At the LAK on r2SCAN geometries level, an O atom (bonded to 2 Ga and 1 Zn; 2.00 Å from the defect) at interstitial H (charge +1; as a hydroxyl; nearest metals Zn at 2.3 Å, Zn at 2.4 Å, In at 2.5 Å, Ga at 2.7 Å and Ga at 3.4 Å) in a-InGaZnO4 at a low density of 5.53 g/cm³ (remark: such values missed their lab check; a learned potential made the glass) shows a C_Q(¹⁷O) of 3.60 MHz.